Formula & Space group & Method & ρ_calc [g/cm^3] & E_hull (compound itself excluded from the hull) [meV atom⁻¹] & Crystal binding energy relative to isolated atoms [eV per atom] \\
\hline
Cs2MgHgCdTe4 & #23 & r2SCAN+rVV10 & 5.46 & 2 & 2.62 \\